crystal & space group & case & functional & result \\
\hline
intermetallic TaNbCu3Al3 & P4mm & substitutional gold on the copper site (next to 2 Al, 6 Cu, 2 Nb and 2 Ta), 1 in every 12 substituted & r2SCAN & lattice constant a 3.846 Å; lattice constant c 8.029 Å; mean distance from the doped site to its 12 nearest neighbours 2.732 Å; change in volume per atom 1.394 % \\
TiS$_{2}$ (titanium disulphide) & I4$_{1}$/amd, no. 141 & Sb dopant on a Ti site (SbTi), 1 out of 8 & PBEsol & lattice constant a 6.899 Å; lattice constant c 9.714 Å; mean distance from the doped site to its 6 nearest neighbours 2.552 Å; change in volume per atom 3.985 % \\
Chevrel-phase Mo$_{3}$Se$_{4}$ & - & Ta dopant on a Mo site (TaMo), 1 out of 12 & r2SCAN & lattice constant a 9.737 Å; lattice constant c 11.30 Å; mean distance from the doped site to its 9 nearest neighbours 2.753 Å; change in volume per atom -0.744 % \\
zinc-blende ZnS & - & Rh dopant on a Zn site (RhZn), with 6.25% rhodium & HSE06 & lattice constant a 5.433 Å; mean distance from the doped site to its 4 nearest neighbours 2.393 Å; change in volume per atom 0.413 % \\
La2Cu2GeSn & P-6m2 & Sb substituting for Ge, 1 in 4 & r2SCAN & lattice constant a 4.457 Å; lattice constant c 8.368 Å; mean distance from the doped site to its 3 nearest neighbours 2.699 Å; change in volume per atom 1.498 % \\
ordered Cd$_{0.75}$Hg$_{0.25}$Te & I$\bar{4}$2m, no. 121 & Sb dopant on a Te site (SbTe), 1 out of 16 & r2SCAN & lattice constant a 6.519 Å; lattice constant c 13.26 Å; mean distance from the doped site to its 4 nearest neighbours 2.767 Å; change in volume per atom -0.286 % \\
Nb3SnS6 & P6322 & Sb substituting for Nb (site 2 of 2), 1 in 12 & r2SCAN & lattice constant a 5.895 Å; lattice constant c 14.38 Å; mean distance from the doped site to its 6 nearest neighbours 2.714 Å; change in volume per atom 1.596 % \\
MgLa$_{3}$Al$_{2}$ & P$\bar{3}$m1, no. 164 & Sr dopant on a La site (SrLa) (next to 4 Al and 4 Mg), 1 out of 18 & r2SCAN & lattice constant a 5.472 Å; lattice constant c 13.42 Å; mean distance from the doped site to its 8 nearest neighbours 3.427 Å; change in volume per atom 0.603 % \\
SrIrCuZn & R3m & - & r2SCAN & lattice constant a 4.315 Å; lattice constant c 15.78 Å \\
AlB2-type MgB2 & P6/mmm & Ga substituting for B, 1 in 48 & r2SCAN & lattice constant a 3.092 Å; lattice constant c 3.527 Å; mean distance from the doped site to its 3 nearest neighbours 2.009 Å; change in volume per atom 2.078 % \\
Pt$_{2}$In$_{3}$ & P$\bar{3}$m1, no. 164 & Mn dopant on a Pt site (MnPt), 1 out of 12 & r2SCAN & lattice constant a 4.582 Å; lattice constant c 5.560 Å; mean distance from the doped site to its 11 nearest neighbours 2.890 Å; change in volume per atom 0.475 % \\
LaY$_{3}$Ga$_{4}$ & P4/mmm, no. 123 & Al dopant on a Ga site (AlGa), 1 out of 16 & r2SCAN & lattice constant a 5.130 Å; lattice constant c 7.231 Å; mean distance from the doped site to its 14 nearest neighbours 3.351 Å; change in volume per atom 0.239 % \\
alpha-TeO2 & P41212 & Ir substituting for Te, 12.5% Ir & r2SCAN & lattice constant a 4.895 Å; lattice constant c 7.170 Å; mean distance from the doped site to its 4 nearest neighbours 1.985 Å; change in volume per atom -4.994 % \\
Hf4Ni3P8 & P-4m2 & Se substituting for P (site 3 of 4), 6.25% Se & r2SCAN & lattice constant a 3.577 Å; lattice constant c 17.53 Å; mean distance from the doped site to its 2 nearest neighbours 2.322 Å; change in volume per atom 1.181 % \\
delafossite YCuO2 & R-3m & S substituting for O, 1 in 26 & r2SCAN & lattice constant a 3.546 Å; lattice constant c 17.14 Å; mean distance from the doped site to its nearest neighbour 2.012 Å; change in volume per atom 1.625 % \\
Ti4Mo3 & C2/m & - & r2SCAN & lattice constant a 7.722 Å; lattice constant b 4.436 Å; lattice constant c 7.052 Å; density 7.081 g/cm³; mean distance to the nearest neighbour 2.709 Å; mean distance from Ti to its 8 nearest neighbours 2.757 Å \\
Zr$_{5}$In$_{3}$ & Cmmm, no. 65 & - & r2SCAN & lattice constant a 8.917 Å; lattice constant b 8.923 Å; lattice constant c 4.478 Å \\
Ti$_{4}$N$_{3}$ & Cmmm, no. 65 & W dopant on a Ti site (WTi) (5-fold site), 1 out of 16 & r2SCAN & lattice constant a 5.968 Å; lattice constant b 8.415 Å; lattice constant c 2.989 Å; mean distance from the doped site to its 5 nearest neighbours 2.153 Å; change in volume per atom 0.013 % \\
CuP$_{4}$ & - & (010) thin film, approximately 7 Å thick & PBEsol & lattice constant a 4.843 Å; lattice constant b 6.951 Å; mean distance to the nearest neighbour 2.234 Å; height between the outermost atoms 6.440 Å \\
ZrPtSSe3 & Pm & - & HSE06+D3 & lattice constant a 6.055 Å; lattice constant b 3.686 Å; lattice constant c 6.083 Å; density 6.791 g/cm³; mean distance to the nearest neighbour 2.485 Å; β of the conventional cell 90.13 ° \\
MgYCu2 & Fm-3m & Pd substituting for Cu, 6.25% Pd & r2SCAN & lattice constant a 6.624 Å; mean distance from the doped site to its 8 nearest neighbours 2.879 Å; change in volume per atom 0.299 % \\
Ti$_{3}$FeAl$_{3}$Si$_{2}$ & P31m, no. 157 & - & r2SCAN & lattice constant a 6.391 Å; lattice constant c 3.725 Å \\
RbKAuP & Amm2, no. 38 & - & r2SCAN & lattice constant a 6.324 Å; lattice constant b 10.05 Å; lattice constant c 7.488 Å \\
pyrochlore lanthanum zirconium oxide & - & Te dopant on a Zr site (TeZr), 1 out of 8 & HSE06 & lattice constant a 10.82 Å; mean distance from the doped site to its 6 nearest neighbours 2.186 Å; change in volume per atom 0.990 % \\
CaHSBr & P6$_{3}$mc, no. 186 & - & HSE06 & lattice constant a 4.354 Å; lattice constant c 13.12 Å \\
Cs$_{2}$KCdF$_{6}$ & C2/m, no. 12 & - & PBEsol & lattice constant a 11.33 Å; lattice constant b 6.523 Å; lattice constant c 6.574 Å \\
TlScGeBr6 & P312, no. 149 & - & HSE06 & lattice constant a 7.106 Å; lattice constant c 7.335 Å; density 4.149 g/cm³; mean distance to the nearest neighbour 2.755 Å; shortest distance between two atoms 2.659 Å \\
WPt$_{9}$In$_{2}$ & P4/mmm, no. 123 & Zn dopant on a Pt site (ZnPt) (site 1 of 4), with 2.78% zinc & r2SCAN & lattice constant a 3.994 Å; lattice constant c 11.95 Å; mean distance from the doped site to its 12 nearest neighbours 2.742 Å; change in volume per atom -0.055 % \\
MnCoGa$_{2}$ & P4/mmm, no. 123 & - & PBEsol & lattice constant a 2.752 Å; lattice constant c 6.385 Å \\
NiO (nickelous oxide) & R$\bar{3}$m, no. 166 & Re dopant on a Ni site (ReNi), 1 out of 14 & PBEsol & lattice constant a 2.919 Å; lattice constant c 7.315 Å; mean distance from the doped site to its 6 nearest neighbours 2.041 Å; change in volume per atom 2.975 % \\
MgO$_{2}$ (magnesium dioxide) & Pa$\bar{3}$, no. 205 & Na dopant on a Mg site (NaMg), 1 out of 16 & r2SCAN & lattice constant a 4.859 Å; mean distance from the doped site to its 6 nearest neighbours 2.256 Å; change in volume per atom 1.564 % \\
Zn$_{2}$Si$_{3}$O$_{8}$ & C2/m, no. 12 & - & PBEsol & lattice constant a 11.46 Å; lattice constant b 2.760 Å; lattice constant c 9.563 Å \\